First-principles data

1. rhombohedral Sn2Ge2STe3 [R3m, no. 160]: PBE0 calculated electronic band gap 1.1 eV
2. cubic potassium hexafluorotantalate [Fm-3m, no. 225]: DFT-LDA (remark: doubtful) m_h* (harmonic average over directions) 9.322 m0
3. monoclinic YSc2Al2N5 [Cm, no. 8]: MVS m_h* (harmonic average over directions) 0.462 m0
4. δ-WN [P-6m2], -1% biaxial strain in the (10-10) plane: r²SCAN mean density of states in a window of roughly ±0.2 eV centred on E_F 0.481 states/eV per atom, Fermi-surface average of v_F 7.486 10⁵ m/s, elastic strain energy 5.352 meV/atom, ⟨σ_∥⟩ (tension positive) -8.634 GPa